First-principles data

## NaPPtS$_{4}$ in I4/mcm, at 1 GPa
MS-B86bl results
calculated smallest direct gap: 1.897 eV

## Al$_{4}$GaInN$_{6}$ in Cm
r2SCAN results
calculated smallest direct gap: 2.835 eV